crystal  space group  system  functional  remark  calculated smallest direct gap [eV]  experiment
CdO  P63/mmc  -  HSE06 hybrid DFT  -  1.366  CdO (Fm-3m): smallest direct gap = 2.2 eV
BaPt3  R-3m  (11-20) surface, 4.5 Å film  HSEsol+SOC  doubtful  0.436  -
La3NOS2 (100)  C2/m  7.8 Å film  HISS+SOC  -  2.278  -
LiCaCoH6 (110)  F-43m  4.7 Å film  HSEsol  -  4.727  -
Ga2GeSe (110)  I-42d  10.1 Å film  HSE06 hybrid DFT  -  1.413  -
Tl2Cu2SnSe4  Fmm2  -  HSE06 hybrid DFT  -  0.942  -
ordered Sn0.75Ge0.25Se (110)  P2/c  10.5 Å film  HISS  -  1.047  -
HgBiAs (11-20)  P3m1  4.1 Å film  HSE06 hybrid DFT  -  0.745  -